At the HSE06 on r2SCAN geometries level, an O atom (bonded to 1 In and 2 Ga; 2.47 Å from the defect) at an O vacancy (charge 0; the missing O was bonded to 2 In and 2 Ga; nearest metals Ga at 1.5 Å, In at 1.8 Å, In at 2.2 Å, Ga at 2.5 Å and Ga at 3.7 Å) in amorphous In-Ga oxide (In:Ga = 1:2) (remark: such values missed their lab check; a learned potential made the glass) shows a C_Q(¹⁷O) of 4.94 MHz. According to HSE06 on r2SCAN geometries, an O atom (bonded to 2 Ga and 1 Zn; 3.20 Å from the defect) at an O vacancy (charge 0; the missing O was bonded to 3 Ga; nearest metals Ga at 1.4 Å, Ga at 2.2 Å, Ga at 2.8 Å, Zn at 3.3 Å and Ga at 3.3 Å) in amorphous Ga-Zn oxide (Ga:Zn = 2:1) (remark: such values missed their lab check; a learned potential made the glass; the sign means little, as η is near 1) has a C_Q(¹⁷O) of 5.60 MHz. At the LAK on r2SCAN geometries level, an O atom (bonded to 1 Ga and 2 Zn; 3.63 Å from the defect) at an O vacancy holding one H (charge +1; as H on metal; the missing O was bonded to 1 Ga and 3 Zn; nearest metals Ga at 1.7 Å, Zn at 2.0 Å, Zn at 2.3 Å, Zn at 2.4 Å and Zn at 3.4 Å) in a-GaZnO (Ga:Zn = 1:5) (remark: such values missed their lab check; a learned potential made the glass) shows a C_Q(¹⁷O) of 4.71 MHz. According to LAK on r2SCAN geometries, an O atom (bonded to 1 In and 2 Ga; 3.58 Å from the defect) at interstitial H (charge -1; as H on metal; nearest metals Ga at 1.6 Å, Ga at 2.3 Å, Ga at 2.5 Å, Ga at 2.7 Å and Ga at 3.0 Å) in amorphous In-Ga-Zn-O (In:Ga:Zn = 2:3:1) (remark: such values missed their lab check; a learned potential made the glass; usually not the lowest form at this charge) has a C_Q(¹⁷O) of 4.90 MHz. At the HSE06 on r2SCAN geometries level, an O atom (bonded to 1 In, 2 Ga and 1 Zn; 3.07 Å from the defect) at an O vacancy holding one H (charge -1; as H on metal; the missing O was bonded to 3 Ga; nearest metals Ga at 1.7 Å, Ga at 2.0 Å, Ga at 2.2 Å, Ga at 3.0 Å and Zn at 3.3 Å) in melt-quenched amorphous InGaZnO4 (quench rate 3 K/ps) (remark: such values missed their lab check; a learned potential made the glass; metals trap two of the electrons, and in HSE06 such forms are almost never as stable as charge +1) shows a C_Q(¹⁷O) of -3.61 MHz. At the LAK on r2SCAN geometries level, an O atom (bonded to 3 Ga; 3.73 Å from the defect) at an O vacancy (charge +2; the missing O was bonded to 3 Ga; nearest metals Ga at 2.1 Å, Ga at 2.4 Å, Ga at 3.0 Å, Ga at 3.1 Å and Ga at 3.6 Å) in a-InGaO (In:Ga = 1:5) (remark: such values missed their lab check; a learned potential made the glass; includes a lasting rearrangement of the glass) shows a C_Q(¹⁷O) of 4.69 MHz. At the HSE06 on r2SCAN geometries level, an O atom (bonded to 4 In at 2.13 to 2.35 Å) in amorphous In-Ga-Zn oxide (In:Ga:Zn = 3:2:1) (defect-free, quenched sample 4) (remark: such values missed their lab check; a learned potential made the glass) shows a C_Q(¹⁷O) of -1.78 MHz. According to LAK on r2SCAN geometries, an O atom (bonded to 1 In, 2 Ga and 1 Zn; 3.15 Å from the defect) at interstitial H (charge -1; as H on metal; nearest metals In at 1.8 Å, In at 2.1 Å, In at 2.8 Å, Ga at 3.1 Å and In at 3.2 Å) in amorphous In-Ga-Zn-O (In:Ga:Zn = 2:1:1) (remark: such values missed their lab check; a learned potential made the glass; usually not the lowest form at this charge) has a C_Q(¹⁷O) of 2.70 MHz.